First-principles data

[r²SCAN+rVV10] Zn_2 cluster on a 1T-SnS₂ monolayer (remark: this method missed its lab check; reactions weren't searched for, so a lower one may exist): relative energy of the surface-bond-cleaving geometry versus the lowest-lying intact geometry = 0.11 eV
[r²SCAN+rVV10] 4-atom Nb cluster on bare CoSi₂(111), ending in a Si-Co-Si trilayer (remark: this method missed its lab check; reactions weren't searched for, so a lower one may exist): relative energy of the surface-bond-cleaving geometry versus the lowest-lying intact geometry = -0.80 eV
[r²SCAN+rVV10] Ir_3/m-ZrO₂(-111) (clean surface) (remark: this method missed its lab check; reactions weren't searched for, so a lower one may exist): relative energy of the surface-bond-cleaving geometry versus the lowest-lying intact geometry = -0.25 eV